## NbMoCSi (space group P3m1, #156), ordered P3m1 structure with 14% unlike-atom pairs
AM05 results
computed E_g: 0.00 eV

## Zn₃HgS₂Se₂ (space group Pmm2, #25)
HSE06@PBE results
computed E_g: 1.50 eV

## HfSiP₂I₂ (space group Pm, #6), at a pressure of 0.5 GPa
LDA+SOC results
computed E_g: 0.00 eV

## B2 ScAg
PBE+D2 results
computed E_g: 0.00 eV